Computed values

formula & space group & method & mixing energy relative to Ag$_{2}$SnTiTe$_{4}$ and Au$_{2}$SnTiTe$_{4}$ in the Fmm2 structure [meV/atom] \\
\hline
Ag$_{3}$AuSn$_{2}$Ti$_{2}$Te$_{8}$ & C2 & DFT (PBEsol) & 0.554 \\
AgAu$_{3}$Sn$_{2}$Ti$_{2}$Te$_{8}$ & C2 & DFT (r2SCAN) & 0.565 \\